At the DFT-LDA level, a 2D slab of WMo2SnTe8 [No. 6] (2 layers) (remark: doubtful) shows a WF of 4.75 eV.
According to PET-OMAD-S (machine-learned potential), the BeTiB(11-20) surface [No. 187] (8.2 Å film) has a surface energy of 3.46 J/m2.
According to PBE+D3(BJ), the beta-Ga2O3(110) surface [No. 12] (12.0 Å film) (remark: doubtful: it includes the strain energy of another functional's geometry) has a surface energy of 1.78 J/m2.
According to RPBE, a neutral N interstitial in δ′-NbN [No. 194] (36-atom cell, N-rich) (remark: doubtful: it includes the strain energy of another functional's geometry) has a defect formation enthalpy ΔH_f of 4.42 eV.